Simulation summary

Calculations on Heusler MnNi2Ge [No. 225] (at 10 GPa) with DFT (PBEsol) yield a mean atomic volume of 11.2 A^3/atom.